ωB97X-D3(BJ) predicts that the reactant-side complex along the gas-phase abstraction path from MoF₆ + SiCl₃ to MoF₅ + SiCl₃F (calculated as a doublet) has an entropy at 298 K and 1 bar relative to the separated reactants of -122.6 J/(mol K), a total Hirshfeld charge on the first reactant's atoms of -0.01 e and a net spin population on the first reactant's atoms of 0.00.

ωB97X-D3(BJ) predicts that an intermediate of the gas-phase oxidative addition Rh(acac) + H2 → RhH2(acac) (triplet, with both the old and the new bonds; acac: acetylacetonate) (remark: a ground state's spin is unsure) has an entropy at 298 K and 1 bar relative to the separated reactants of -108.3 J/(mol K).

ωB97X-D3(BJ) predicts that the reactant-side complex along the gas-phase abstraction path from TiCl₄ + CH₃ to TiCl₃ + CH₃Cl (calculated as a doublet) has an entropy at 298 K and 1 bar relative to the separated reactants of -118.9 J/(mol K), a Ti-C distance (additional bond between the two reactants) of 2.90 Å, a Ti-C Mayer bond order (additional bond between the two reactants) of 0.22, a total Hirshfeld charge on the first reactant's atoms of -0.09 e and a net spin population on the first reactant's atoms of 0.17.

ωB97X-D3(BJ) gives the reactant complex of the gas-phase reaction Hf(N(CH3)2)3Cp + C6H5OH → Hf(OC6H5)(N(CH3)2)3 + CpH (singlet; second reactant: a molecular model of a phenolic hydroxyl; surface modeled: an oxidised carbon mask, or a resist) an entropy at 298 K and 1 bar relative to the separated reactants of -187.2 J/(mol K) and a total Hirshfeld charge on the first reactant's atoms of 0.08 e.